formula, space group, system, theory, average volume per atom [Å³/atom]
CaNi₂B₆, No. 71, spin-unpolarized, PBE, 9.1